Formula, Case, Method, Result
CF2 on an isolated monolayer of WS2, "undissociated, 0.72 molecules/nm²", r2SCAN+rVV10, shortest nonbonded C···S distance between adsorbate C and surface S 3.04 Å; largest adsorption-induced change in C-F bond length 0.002 Å
HCHO on an isolated monolayer of MoS2, "undissociated, 0.72 molecules/nm²", r2SCAN+rVV10, shortest nonbonded C···S distance between adsorbate C and surface S 3.23 Å; largest adsorption-induced change in C-O bond length 0.002 Å; largest adsorption-induced change in C-H bond length 0.002 Å